formula & case & functional & remark & initial-state O 1s core-level binding energy shift relative to the O average in the defect-free film [eV] & initial-state O 1s core-level shift (CLS) from the same atom's binding energy in the pristine structure [eV] \\
\hline
amorphous InGaZnO4 (cooled at 270 K/ps) & O atom (bonded to 3 In and 1 Ga; 2.86 Å from the defect) at an O vacancy holding two H (charge 0; as two H on metals; the missing O was bonded to 2 In and 1 Ga; nearest metals Ga at 1.8 Å, In at 2.3 Å, Zn at 2.8 Å, In at 2.9 Å and Zn at 3.5 Å) & DFT-r2SCAN & not checked against measurements; a learned potential made the glass; includes a lasting rearrangement of the glass; with the core hole its sign may differ & 0.23 & -0.14 \\